crystal; system; theory; remark; ¹⁷O quadrupole coupling constant (C_Q) [MHz]; quadrupolar asymmetry parameter η_Q
amorphous InGaZnO4; "O atom (bonded to 1 In, 1 Ga and 1 Zn; 3.07 Å from the defect) at an O vacancy holding one H (charge +1; as H on metal; the missing O was bonded to 2 In and 1 Zn; nearest metals In at 2.0 Å, In at 2.2 Å, Zn at 2.6 Å, Ga at 3.4 Å and Ga at 3.6 Å)"; DFT (r2SCAN); "such values missed their lab check; a learned potential made the glass; includes a lasting rearrangement of the glass"; 5.03; 0.38